Simulation summary

Compound & Case & Functional & Remark & Number of contacts per unit area between film N and electrode Co atoms [per nm²] & Minimum d(N–Co) across the interface (film N, electrode Co) [Å] & Average N(film)–Co(electrode) contact distance [Å] & Number of contacts per unit area between film Al and electrode Co atoms [per nm²] & Minimum d(Al–Co) across the interface (film Al, electrode Co) [Å] & Average Al(film)–Co(electrode) contact distance [Å] \\
\hline
short-circuited Co(0001)/wurtzite Al0.75Sc0.25N(0001)/Co(0001) capacitor & 8 cation planes thick, ordered alloy with zigzag chains of the rarer cation, hcp Co strained to fit the film, abrupt single-domain model, at the interface that the polarization points away from & r²SCAN+rVV10 & not checked against measurements; an electrode reconstructed & 19.5 & 2.09 & 2.13 & 13.9 & 2.62 & 2.71 \\